Simulation summary

r²SCAN+SOC gives the (101) surface of Ti3Mo2Zn in P4/mmm (6.0 Å film) a work function Φ of 3.43 eV. r²SCAN gives the (101) face of GaCuZr4 in P4/mcc, #124 (6.1 Å film) a work function Φ of 3.57 eV.